Calculated properties

Co7Hf4Ge6 (space group Im-3m), -1.5% biaxial strain in the (001) plane; PBE; theoretical density 10.97 g/cm³; mean NN distance 2.483 Å; minimum first-shell distance around Ge 2.394 Å; longest center-to-vertex distance in the Ge coordination polyhedron 2.525 Å; strain perpendicular to the (001) plane 1.209 %
SnSiO4 (space group Cmmm), +1.5% biaxial strain in the (001) plane; HSE06; calculated minimum direct band gap 3.433 eV
Al2GaInP4 (space group Pm), +0.75% uniaxial strain along [010]; r²SCAN; longest center-to-vertex distance in the P coordination polyhedron 2.553 Å; strain averaged over the two transverse directions -0.177 %
Cd4S3Se (space group P3m1); r²SCAN; volume per atom 26.2 A^3/atom
IrTaBa2O6 (space group P4/mmm); r²SCAN; electronic density of states near the Fermi level (within about 0.2 eV) 0.140 states/eV per atom
HfZrNbN3 (space group P-3m1), -1.5% biaxial strain in the (0001) plane; PBEsol; electronic density of states near the Fermi level (within about 0.4 eV) 0.330 states/eV per atom; E(ε) − E(0) 7.686 meV per atom; avg. in-plane stress (+ = tension) -7.032 GPa
GaSb11 (space group Cm); PET-MAD-S 1.6 (machine-learned potential); volume per atom 30.2 A^3/atom
SnSiGe2O8 (space group P2/m), +1.12% shear strain between [001] and [010]; PBE; electron effective mass 0.24 m_e
ZnCdI4, atomically thin sheet; PBEsol+D3(BJ); IP 5.92 eV
melilite-type CoBa2Si2O7, spins alternating (100) planes; r²SCAN (remark: doubtful: it includes the strain energy of another functional's geometry); total energy with respect to the ferromagnetically initialised solution -5.58 meV per Co atom
Mo2SSe3, atomically thin sheet, -0.8% biaxial strain in its plane; r²SCAN; harmonic average of the effective mass of holes over crystal directions 0.611 m_e; E(ε) − E(0) 2.129 meV per atom; average in-plane stress (tensile positive) -1.257 N/m
ZnSnO3 (space group R32), started as R32; PBEsol; Debye temperature from elastic constants 429.7 K